Calculated properties

With DD-r²SCANH, we obtain for LiLuCl4 (space group I41/a) a computed E_gap of 7.55 eV.
Calculations on ZnInGeN3 (space group Cc) with LMBJ yield a computed E_gap of 2.08 eV.